Computed values

CH₃C(O)O adsorbed on the Ru (0001) facet by r2SCAN+rVV10//rev-vdW-DF2 (remark: the same calculation in rev-vdW-DF2 missed its lab check) => E_f [CH₄(g)/H₂O(g)/H₂(g) reference] 1.04 eV
pristine monoclinic HfO₂(1̄11), surface O atom (bonded to O and 3 Hf; 2.2 Å below the adsorbate-free surface's top heavy atom) beside reacted F2 (split into 2 × F (on Hf)), coverage 0.76 per nm² by PBEsol ΔSCF on r2SCAN+rVV10 geometries (remark: its lab check passed, but had no case like this; other products may be lower; less sure, as electrons probably drifted into a level that the hole pulls down) => O 1s BE (vs. E_vac of the adsorbate-free surface, one-point calibration to experiment) 538.00 eV, XPS chemical shift of O 1s from the substrate component 2.35 eV
α-Al2O3 in R-3c, Si on Al's site next to interstitial H, charge 0, C1 symmetry by HSE06 at r2SCAN's lattice (remark: the structure may be metastable in r2SCAN) => length of the defect's Si-H bond 1.389 angstrom
InGaZnO₄ in P2/m, no. 10, Os substituting for Ga, with its cations ordered, in its lowest form at each charge by r2SCAN (remark: not checked against measurements) => (3+/2+) charge transition level above the VBM 0.36 eV, ∂(ε(+3/+2) − E_VBM)/∂P -35 meV/GPa, d[EC − ε(+3/+2)]/dP 55 meV/GPa
amorphous In-Ga-Zn-O (In:Ga:Zn = 1:3:6), Zn atom (neighbours O at 1.93, 1.99, 2.00 and 2.24 Å; H at 1.70 Å; nearest metal Zn at 2.78 Å; 1.7 Å from the defect) at interstitial H (charge 0; as H on metal; nearest metals Zn at 1.7 Å, Zn at 1.7 Å, Zn at 2.6 Å, Zn at 3.3 Å and Ga at 3.4 Å) by LAK on r2SCAN geometries (remark: a learned potential made the glass; the structure isn't a minimum in HSE06; this form is never the stable one in HSE06) => atomic s spin population ρs in the PAW sphere -0.013 electrons, p-electron spin moment of the atom within its PAW sphere -0.010 electrons, l = 2 spin population in the atom's PAW augmentation sphere 0.084 electrons
SiMe3(NEt2) adsorbed on amorphous SiO2 with 4.1 Si-CH3 per nm², coverage 0.69 per nm², intact by HSE06-D3//r2SCAN+rVV10 (remark: not checked against measurements; one small patch, and a learned potential made the glass) => electronic adsorption energy ΔE_ads, exothermic negative -0.74 eV
layer of adsorbed CHC on silicon-terminated Mo₅Si₃ (110), 1.01 nm² cell by rev-vdW-DF2 (remark: the surface itself rearranges; at best metastable in rev-vdW-DF2; a forced packing, past saturation) => Φ at 12.9 adsorbates per nm² 3.48 eV, layer-averaged Bader charge of the adsorbates at a surface density of 12.9 nm⁻² -1.03 e
reaction Mo((CH3)3CN)2(N(CH3)2)2* → Mo(CH3C(CH2)(CH3)N)((CH3)3CN)(N(CH3)2)2* + H* on Mo(110) precovered with 3.4 N(CH3)2 per nm², 1.75 nm² cell by RPBE//rev-vdW-DF2 (remark: the layer rearranges into a higher form than its reference, and a lower one may exist; the reactant is unbound in this method, so this means little) => activation barrier relative to the adsorbed reactant 5.37 eV
one Ru atom on free-standing pristine monolayer WSe₂ in the 1H phase, under 4% biaxial tension by HSE06+rVV10 on r2SCAN+rVV10 geometries (remark: not checked against measurements) => barrier to cross the sheet from its most stable binding site 1.01 eV
gaseous Ir((CH3)3CNH)F5 by ωB97X-D3(BJ) (remark: spin-contaminated) => dipole moment μ 9.10 D
the first intermediate in the aqueous cleavage of the Si-Si bond of SiH2(OH)-Si(OH)3 (a cluster model of silicon) by HF, 3 further explicit waters, etchant at 1 mol/L, associative path; at this point: adduct by ωB97M-V/SMD//B3LYP-D4 => Wiberg bond order between the central Si and the leaving Si 0.87, IAO charge on the central Si atom 0.83 e, charge of the departing Si atom in the intrinsic atomic orbital basis 1.46 e, WBI of the newly formed Si–F bond 0.26
ZnMe2 adsorbed on Si(100)-(2×1), with one Cl on each dimer atom, coverage 0.85 per nm², intact by r2SCAN+rVV10 (remark: at best metastable, as a reacted form is lower in r2SCAN+rVV10) => d_min(Zn_ads···Cl_surf), nonbonded 3.31 angstrom
ZrO2 in Pca21, H on O's site, on the 4a site with 3 Zr + 1 O neighbours at a mean 2.23 Å by r2SCAN with HSE06 band edges + a polaron self-interaction correction (remark: the carriers may be the host's own; a charge may not be stable; such peaks were too low in GaN; this method missed its lab check on levels) => emission maximum assuming radiative hole capture by a center of charge 0 3.94 eV
gas-phase reaction AlCl2(NiPr2) → AlCl2(NHiPr) + propene by ωB97M(2)//PBE0-D3(BJ) (remark: not checked against measurements) => one-step activation enthalpy at 298 K 294.5 kJ mol⁻¹
free-standing (1̄11) slab of monoclinic (P21/c) Hf₀.₅Zr₀.₅O₂ with 6 cation layers, Hf and Zr in alternate planes, bare, doped with 1 Si for Hf per 44 Å² cell, dopants in the middle layers by r2SCAN+rVV10 (remark: not checked against measurements) => ΔE_sol (reactant α-cristobalite, product m-HfO₂) 2.104 eV per Si, abs. change in face-to-face E_vac offset (doped vs. undoped) 0.44 eV
the gas-phase ligand exchange Al(CH3)2Cl + Zn(C2H5)2 → Al(C2H5)(CH3)Cl + Zn(C2H5)(CH3) by collision-limit rate theory on PBE0-D3(BJ)//ωB97X-D3(BJ) (remark: not checked against measurements; no saddle was found, and the real rate may be far lower) => common logarithm of an upper bound on the second-order rate coefficient in cm³ molecule⁻¹ s⁻¹ at 100 °C in the infinite-pressure limit -9.6, common logarithm of an upper bound on the second-order rate coefficient in cm³ molecule⁻¹ s⁻¹ at 200 °C in the infinite-pressure limit -9.6, common logarithm of an upper bound on the second-order rate coefficient in cm³ molecule⁻¹ s⁻¹ at 300 °C in the infinite-pressure limit -9.6, common logarithm of an upper bound on the second-order rate coefficient in cm³ molecule⁻¹ s⁻¹ at 400 °C in the infinite-pressure limit -9.5
Xe + Pt system (two neutral atoms in free space), lowest electronic state found, classical scattering by the repulsive part of the potential, Pt striking Xe at rest, by laboratory energy by scalar-relativistic r2SCAN (remark: not checked against measurements) => elastic stopping cross section at 249 eV 688 eV Å², elastic stopping cross section at 746 eV 1390 eV Å², elastic stopping cross section at 2486 eV 2710 eV Å², elastic stopping cross section at 7458 eV 4550 eV Å²
zinc blende BP in F4̄3m, no. 216, C substituting for P, charge -1, no free-carrier scattering by HSE06 (partly with r2SCAN force constants) + T-matrix and Boltzmann transport (remark: the same calculation in r2SCAN missed its lab check on dopants that give free carriers; from a small supercell, whose images affect the defect strongly) => defect concentration at which κ_latt(300 K) is 10% below its defect-free value 2.7e+19 cm^-3, defect concentration at which κ_latt(300 K) is 50% below its defect-free value 4.3e+20 cm^-3
reaction Al(CH3)* → Al* + CH3* on Al/Ni-terminated NiAl(110) precovered with 12.8 Al per nm², 0.94 nm² cell by rev-vdW-DF2 (remark: this method missed its lab check on clean surfaces' barriers) => activation barrier relative to the adsorbed reactant 0.65 eV, change in apparent activation energy relative to the clean surface, both measured from the gas phase -0.48 eV
single molybdenum adatom on a suspended hexagonal SiO₂ bilayer without defects by r2SCAN+rVV10 (remark: not checked against measurements) => cross-layer diffusion barrier starting at the landing site 1.25 eV
RuSi in Pm-3m, interstitial C, most stable site, C next to 2 Si and 4 Ru, C taken from CH4 with release of H2 by RPBE on rescaled r2SCAN geometries (remark: not checked against measurements) => heat of solution without zero-point correction 4.72 eV, solution energy E_sol with r²SCAN ZPE 4.20 eV
the aqueous cleavage of the Si-O bond of Si(OH)2F-OSiH3 (a cluster model of SiO2) by water (helped by H2SO4), 3 further explicit waters, etchant at 1 mol/L, its parts already together, associative path by ωB97M-V/SMD//B3LYP-D4 (remark: this method missed its lab check) => free energy of activation ΔG_act (25 °C, max. rise from reactants or any prior minimum) 63.7 kJ mol⁻¹, per-bond log10 TST rate (rate in s⁻¹) for 1 M preassociated etchant at T = 25 °C 1.6
h-BN in P63/mmc, Cr on B's site by r2SCAN+rVV10 (remark: this charge state isn't settled) => dNN(Cr–N) at q = -1 1.88 angstrom, off-center displacement of Cr (charge state -1) 1.15 angstrom, dNN(Cr–N) at q = -2 1.91 angstrom, off-center displacement of Cr (charge state -2) 1.11 angstrom
Au in Fm-3m, Si on Au's site at the top of the slip by 1/6[11-2] on (111) by r2SCAN (remark: not checked against measurements) => E_seg at the site nearest the fault plane, negative for binding -0.091 eV, Δγ per 1% of sites (dilute random solution estimate) -5.6 mJ/m²
gaseous SiF3(OSiMe3), name: trifluoro(trimethylsiloxy)silane by binary-encounter-Bethe (BEB) theory on Hartree-Fock orbitals with an ωB97M-V threshold (remark: not checked against measurements) => peak total electron-impact ionisation cross-section 16.8 Å², E(σ_max) for electron-impact ionization 88 eV
gaseous IrCp2⁻, singlet, anion of: bis(cyclopentadienyl)iridium by ωB97X-D3(BJ) => E_ZPE 4.506 eV
Mo₃Si in Pm3̄n, no. 223, freestanding (110) thin film (t = 0.43 nm), 5 atomic layers, both faces Si-terminated, 300 K, current along [1-10] by PBEsol + non-self-consistent spin-orbit coupling on rescaled r2SCAN geometries (remark: not checked against measurements) => ballistic-limit G/W (chemical potential shift Δμ = -0.2 eV) 4.85 G₀/nm, ballistic-limit G/W (chemical potential shift Δμ = -0.1 eV) 4.38 G₀/nm, ballistic-limit G/W (chemical potential shift Δμ = +0.1 eV) 3.38 G₀/nm, ballistic-limit G/W (chemical potential shift Δμ = +0.2 eV) 3.66 G₀/nm
SiO₂/Si₀.₅Ge₀.₅(001) strained to Si, Ge atom (bonded to 1 B at 2.08 Å, 2 Si at 2.43 to 2.44 Å and 1 Ge at 2.45 Å; bonded to the added B; 2.0 Å into the Si0.5Ge0.5 from the interface) at a Si dangling bond (backed by two Si and one Ge, a centre of the Pb family) with B in place of the Si (charge 0; 1.2 Å into the Si0.5Ge0.5 from the interface) in a stack by r2SCAN ΔSCF on HSE06 geometries (remark: atoms' shifts narrowly missed their lab check; one small model of the interface; the alloy is an ordered stand-in) => EB(Ge 2p, with defect) − EB(Ge 2p, same atom without defect) -0.06 eV
amorphous gallium-zinc oxide (1:1 Ga:Zn), Zn atom (with a share of the trapped electrons; neighbours O at 1.95, 2.06 and 2.08 Å; nearest metal Zn at 2.41 Å; 2.5 Å from the defect) at interstitial H (charge -1; as a hydroxyl; nearest metals Ga at 2.5 Å, Ga at 2.5 Å, Zn at 2.5 Å, Zn at 2.6 Å and Zn at 2.8 Å) by HSE06 ΔSCF on r2SCAN geometries (remark: not checked against measurements; a learned potential made the glass; metals trap two of the electrons, and in HSE06 such forms are almost never as stable as charge +1; without the cell's charged background, about 0.2 eV higher per unit of positive charge) => EB(Zn 2p) − ⟨EB(Zn 2p, defect-free film)⟩ -0.71 eV
HfZrO4 in Pc, W on Hf's site next to a vacancy of Hf, polar orthorhombic phase, Hf and Zr in alternate (001) planes, charge -2, atom: O with 2 Zr at 2.06 to 2.09 Å and 1 Hf at 2.12 Å, 2.3 Å from the defect by PBEsol ΔSCF on r2SCAN geometries (remark: such values missed their lab check) => O 1s core-level shift relative to the same site in the perfect crystal -1.03 eV, O 1s core-level shift with respect to the site-averaged pristine bulk value -0.81 eV
SiF₃I on the Si/Ti-terminated C54 TiSi₂(131) surface (a < b < c setting) by r2SCAN+rVV10//rev-vdW-DF2 (remark: the same calculation in rev-vdW-DF2 missed its lab check on binding energies) => harmonic free energy of adsorption at 10 Pa and 200 °C 0.29 eV, harmonic free energy of adsorption at 10 Pa and 300 °C 0.54 eV, harmonic free energy of adsorption at 10 Pa and 400 °C 0.78 eV
SiCl₂ + Br⁻ channel of DEA to gaseous SiCl₂Br by CCSD(T)//ωB97X-D3(BJ) (remark: not checked against measurements) => thermodynamic threshold (T = 0 K) -1.20 eV